Simulation summary

compound; space group; system; functional; remark; result; measured
GaZrSi2; Pmmn; -; r²SCAN; -; net magnetic moment μ 0.00 μ_B/atom; -
Sb (elemental antimony); Imma; (011) surface plane; r²SCAN+D4; -; workfunction 4.37 eV; Sb (R-3m): work function 4.55 eV (polycrystal, preferred literature value)
SnS7P2; P1; -; r²SCAN+rVV10; -; net magnetic moment μ 0.00 μ_B/atom; -
Ir2TiO7; P2_1; -; r²SCAN+rVV10; -; E_f -1.57 eV per atom; -
TiTl2; C2/m; no spin; optB86b-vdW; -; "density ρ 11.10 g/cm³; DOS(EF) 0.579 per eV per atom"; -
LiV2Cr2Co2B12; Immm; no spin; r²SCAN; -; "shear modulus G 223 GPa; Young's modulus 527 GPa"; -
Th3P4-type Th3Sb4; -; -; r²SCAN+rVV10; -; E_f -1.11 eV per atom; -
NiFeTb2C2; P4_2/mnm; -; r²SCAN; 4f moments left out; "maximum local magnetic moment 1.77 μB; magnetisation μ0M 0.00 T; abs(P(EF)) 0.00 %; energy change from FM to the most stable non-FM ordering -43.1 meV per magnetic atom"; -
Fr2InCmCl6; Fm-3m; compare: mixture; LDA; -; "V_LDA 33.78 Å3/atom; formation energy in the local density approximation -1.957 eV per atom; largest magnetic moment on any atom from DFT-LDA 6.46 μB"; -
Sc3S4; C2/m; -; r²SCAN; -; E_f -2.17 eV per atom; -
Be2MgH6; C2/c; -; r²SCAN; -; V/N 9.0 Å3/atom; -
AuMnGe; F-43m; -; r²SCAN; -; "density ρ 9.47 g/cm³; energy relative to competing phases 81 meV/atom; cohesive energy per atom 3.66 eV per atom; DOS(EF) 0.27 per eV per atom"; -